DFT results

Compound  System  Theory  Remark  Result
CH2CC* dissociation to CHCC* + H* on the CoAl(110) surface exposing both Al and Co  -  rev-vdW-DF2  not checked against measurements  reaction energy (each species adsorbed separately) 0.03 eV
Si(001)-(2×1)-H surface with the in-plane lattice strained +3.0% from its unstrained value  reaction Ge (second layer) + Si (top layer) → Ge (top layer) + Si (second layer) (direct exchange between the top two layers; the two bonded atoms swap places directly, with no adatom or vacancy to help), 2.51 nm² cell  rev-vdW-DF2//r2SCAN+rVV10  not checked against measurements  reaction energy 0.12 eV
Cu2O(100) surface bearing 5.6 bridging OH groups per nm², representing the native oxide of copper  reaction Ru(EtCp)2 → C14H17Ru* + H* (by C-H scission, and then H2O leaves to the gas; Ru(EtCp)2 = bis(ethylcyclopentadienyl)ruthenium) at a full inhibitor layer of (dimethylamino)trimethylsilane (bound by SiMe3(NMe2) + H* → SiC3H9* + C2H7N; 2.8 per nm²), 1.43 nm² cell  rev-vdW-DF2//r2SCAN+rVV10  not checked against measurements; a surface atom is drawn up, over an unknown barrier  reaction energy (from the separated reactants to the adsorbed products) 1.74 eV; reaction energy (from the separated reactants to the separated products) 2.99 eV
dissociation of adsorbed Ta(CH3O)2(NH3) to adsorbed Ta(CH3O)(NH3) and CH3O on N-terminated ε-TaN(10-11)  -  rev-vdW-DF2  this method puts whole depositions too far uphill  reaction energy (each species adsorbed separately) -0.22 eV